First-principles data

r²SCAN gives Sc4HfGeSi2O14 in Cm an E$_f$ of -3.36 eV per atom.
When ZnTe (F-43m) is measured, the formation enthalpy is -0.65 eV/atom (298 K). PBE+D3(BJ) gives ZnTe in F-43m an E$_f$ of -0.38 eV per atom.
GGA-PBEsol gives Sn$_2$WCrS$_8$ in Pmm2 (remark: doubtful: the cells may differ in a second way, such as a distortion that only some of them made, so their differences needn't come from the stated change) an E$_f$ of -0.35 eV per atom.
MACE-MPA-0 (machine-learned potential) predicts that PbCaHf$_2$O$_6$ in P4/mmm has an E$_f$ of -3.05 eV per atom.
PBE+D4 predicts that ordered GaTe$_{0.75}$Se$_{0.25}$ in P$\bar{6}$m2 (remark: doubtful: it includes the strain energy of another functional's geometry) has an E$_f$ of -0.33 eV per atom.
r²SCAN+rVV10+SOC predicts that GeSiCSn in P3m1 (remark: doubtful: it includes the strain energy of another functional's geometry) has an E$_f$ of 0.49 eV per atom.
SevenNet-l3i5 (machine-learned potential) predicts that CuAlO2 in I-42d has an E$_f$ of -1.86 eV per atom.
MACE-MPA-0 (machine-learned potential) gives TiGaSb in Fdd2 an E$_f$ of -0.34 eV per atom.